Q: What does DFT (r2SCAN) give for an ordered alloy with scandium at a site fraction x = 1/8 on the gallium sublattice of GaAs (F-43m) (charge-neutral Ga7ScAs8 cell with F-43m symmetry, under [111] uniaxial tensile stress, remaining stresses zero)?
A: The true tensile stress (at 14.1% tensile strain) is 10.7 GPa, the true tensile stress (at 15% tensile strain) is 10.6 GPa, the true tensile stress (at 15.6% tensile strain) is 10.5 GPa, the true tensile stress (at 16.2% tensile strain) is 10.2 GPa and the true tensile stress (at 17.5% tensile strain) is 8.90 GPa.

Task: estimate the DFT (PBEsol) result for cubic Rh (Fm-3m) (strained along the (100) plane normal, no lateral cell relaxation) (remark: past the first instability in r2SCAN).
Answer: true tensile stress (at 12% tensile strain) 37.4 GPa, true tensile stress (at 15% tensile strain) 41.5 GPa, true tensile stress (at 18% tensile strain) 43.9 GPa, true tensile stress (at 21% tensile strain) 45.0 GPa, true tensile stress (at 24% tensile strain) 45.4 GPa and true tensile stress (at 27% tensile strain) 45.3 GPa

Q: What does RPBE give for cubic PtAl2 (Fm-3m) (CaF2 prototype, tensile axis ∥ [110], all other σ_ij = 0)?
A: The true tensile stress (at 15% tensile strain) is 18.5 GPa and the true tensile stress (at 17.5% tensile strain) is 20.1 GPa.

Q: What does DFT (PBEsol) give for cubic Ta (Im-3m) (under uniaxial tension along [110], all other stress components relaxed)?
A: The true tensile stress (at 1% tensile strain) is 1.88 GPa, the true tensile stress (at 2.5% tensile strain) is 4.57 GPa, the true tensile stress (at 5% tensile strain) is 8.83 GPa and the true tensile stress (at 7.5% tensile strain) is 11.6 GPa.

Task: estimate the DFT (r2SCAN) result for cubic TaN (Fm-3m) (under uniaxial tension along [111], all other stress components relaxed) (remark: in r2SCAN the structure is unstable, or nearly so, even before it's strained).
Answer: true tensile stress (at 1% tensile strain) 1.25 GPa, true tensile stress (at 2.5% tensile strain) 3.10 GPa, true tensile stress (at 5% tensile strain) 6.54 GPa, true tensile stress (at 7.5% tensile strain) 9.77 GPa, true tensile stress (at 10% tensile strain) 11.9 GPa and true tensile stress (at 12.5% tensile strain) 14.1 GPa

Q: What does DFT (r2SCAN) give for Al (Fm-3m) (in tension along [110], other stresses relaxed)?
A: The true tensile stress (at 1% tensile strain) is 1.08 GPa, the true tensile stress (at 2.5% tensile strain) is 2.51 GPa, the true tensile stress (at 5% tensile strain) is 4.44 GPa, the true tensile stress (at 7.5% tensile strain) is 5.61 GPa, the true tensile stress (at 10% tensile strain) is 6.13 GPa and the true tensile stress (at 12.5% tensile strain) is 6.28 GPa.

Task: estimate the DFT (PBEsol) result for an ordered alloy with magnesium at a site fraction x = 1/16 on the silicon sublattice of Si (Fd-3m) (charge-neutral Si15Mg cell with F-43m symmetry, under [111] uniaxial tensile stress, remaining stresses zero).
Answer: true tensile stress (at 1% tensile strain) 0.94 GPa, true tensile stress (at 1.75% tensile strain) 1.56 GPa and true tensile stress (at 2.1% tensile strain) 1.80 GPa

Q: What does RPBE give for Ru (Fm-3m) (in tension along [111], other stresses relaxed)?
A: The true tensile stress (at 1% tensile strain) is 5.28 GPa and the true tensile stress (at 2.5% tensile strain) is 12.6 GPa.

Task: estimate the DFT (r2SCAN) result for cubic Mo (Im-3m) (relaxed [111] tensile loading at a fixed hydrostatic pressure of 8 GPa, with the pressurized crystal as the stress and strain reference).
Answer: true tensile stress (at 15% tensile strain) 27.7 GPa, true tensile stress (at 17.5% tensile strain) 30.8 GPa, true tensile stress (at 20% tensile strain) 33.4 GPa, true tensile stress (at 22.5% tensile strain) 35.2 GPa, true tensile stress (at 25% tensile strain) 35.5 GPa and true tensile stress (at 27.5% tensile strain) 34.5 GPa

Task: estimate the DFT (r2SCAN) result for rhombohedral LiTaO3 (R3c) (LiNbO3-type, uniaxial tension along [10-11], other stress components relaxed).
Answer: true tensile stress (at 1% tensile strain) 2.32 GPa, true tensile stress (at 2.5% tensile strain) 5.66 GPa, true tensile stress (at 5% tensile strain) 10.4 GPa, true tensile stress (at 7.5% tensile strain) 13.4 GPa, true tensile stress (at 8.8% tensile strain) 13.6 GPa and true tensile stress (at 10% tensile strain) 13.7 GPa

Task: estimate the DFT (PBEsol) result for CoSi2 (Fm-3m) (fluorite-type structure, under a constant hydrostatic tension of 2 GPa, in tension along [100], other stresses relaxed, stress and strain counted from the hydrostatic state) (remark: past the first instability in r2SCAN).
Answer: true tensile stress (at 30% tensile strain) 30.0 GPa, true tensile stress (at 32.5% tensile strain) 32.1 GPa, true tensile stress (at 35% tensile strain) 33.9 GPa, true tensile stress (at 37.5% tensile strain) 35.3 GPa, true tensile stress (at 40% tensile strain) 36.4 GPa and true tensile stress (at 42.5% tensile strain) 37.3 GPa

Task: estimate the DFT (r2SCAN) result for an ordered alloy with B on 1 of 4 Al sites in AlN (P63mc) (wurtzite structure, neutral Al3BN4 cell of symmetry P3m1, B fills whole (0001) planes, in tension along [0001], other stresses relaxed).
Answer: true tensile stress (at 1% tensile strain) 4.71 GPa, true tensile stress (at 2.5% tensile strain) 11.8 GPa, true tensile stress (at 5% tensile strain) 23.3 GPa, true tensile stress (at 7.5% tensile strain) 33.8 GPa, true tensile stress (at 10% tensile strain) 42.5 GPa and true tensile stress (at 12.5% tensile strain) 48.6 GPa

Task: estimate the RPBE result for cubic RuAl (Pm-3m) (strained along the (111) plane normal, no lateral cell relaxation) (remark: past the first instability in r2SCAN).
Answer: true tensile stress (at 18% tensile strain) 27.7 GPa, true tensile stress (at 21% tensile strain) 28.1 GPa, true tensile stress (at 24% tensile strain) 28.0 GPa, true tensile stress (at 27% tensile strain) 28.2 GPa, true tensile stress (at 30% tensile strain) 28.3 GPa and true tensile stress (at 33% tensile strain) 28.3 GPa

Q: What does DFT (r2SCAN) give for cubic TiN (Fm-3m) (under uniaxial tension along [110], all other stress components relaxed) (remark: past the first instability in r2SCAN)?
A: The true tensile stress (at 30% tensile strain) is 55.2 GPa, the true tensile stress (at 32.5% tensile strain) is 55.5 GPa, the true tensile stress (at 35% tensile strain) is 55.6 GPa, the true tensile stress (at 37.5% tensile strain) is 55.5 GPa, the true tensile stress (at 40% tensile strain) is 55.1 GPa and the true tensile stress (at 42.5% tensile strain) is 54.4 GPa.

Q: What does DFT (PBEsol) give for cubic C (Fd-3m) (under uniaxial tension along [110], all other stress components relaxed)?
A: The true tensile stress (at 15% tensile strain) is 106.0 GPa and the true tensile stress (at 17.5% tensile strain) is 113.2 GPa.

Task: estimate the RPBE result for cubic AuAl2 (Fm-3m) (CaF2 prototype, tensile axis ∥ [110], all other σ_ij = 0).
Answer: true tensile stress (at 15% tensile strain) 11.9 GPa, true tensile stress (at 17.5% tensile strain) 12.1 GPa, true tensile stress (at 20% tensile strain) 12.1 GPa, true tensile stress (at 22.5% tensile strain) 12.0 GPa and true tensile stress (at 25% tensile strain) 11.8 GPa